Computed values

Calculations on a freestanding polar orthorhombic (Pmn2_1) HfO$_2$ (101) slab with 6 cation layers (Miller indices based on a 3.4 × 5.1 × 3.8 Å unit cell, F⁻ adsorption on the positive face and F-for-O substitution on the negative face, 1 of each per 26 Å² surface cell) with PBEsol on r2SCAN+rVV10 geometries (remark: not checked against measurements; includes the effect of the field from its faces' net charge; it may have no barrier to the lower form; rough, as the bare film leaves this phase; only metastable) yield a per-pair energy of placing charges on the bare film's surfaces by reaction with HF and elimination of H$_2$O (negative means energetically favourable) of -0.323 eV. Calculations on a free-standing (001) film of 6 cation layers cut from polar orthorhombic (Pca21) Hf0.5Zr0.5O2 (polar axis c, Hf and Zr in alternate planes, with 1 × (O replaced by 2 F) on each face per 26 Å² cell, faces named by its polarization as cut) with LDA on r2SCAN+rVV10 geometries (remark: not checked against measurements; the film left that phase as it relaxed, and what it became depends on the search; rough, as the bare film leaves this phase) yield a reaction energy relative to the bare film per O replaced by 2 F, consuming HF and releasing H$_2$O (negative if favorable) of -2.994 eV. Calculations on a Pca2_1 ZrO$_2$ (011) slab in vacuum (8 cation layers) (polarized along c, with F⁻ adsorbates on the positive surface and fluorine substituted for oxygen on the negative, each at a coverage of 2 per 38 Å²) with LDA on r2SCAN+rVV10 geometries (remark: not checked against measurements; includes the effect of the field from its faces' net charge; it may have no barrier to the lower form; rough, as the bare film leaves this phase; only metastable) yield a per-pair energy of placing charges on the bare film's surfaces by reaction with HF and elimination of H$_2$O (negative means energetically favourable) of -1.842 eV.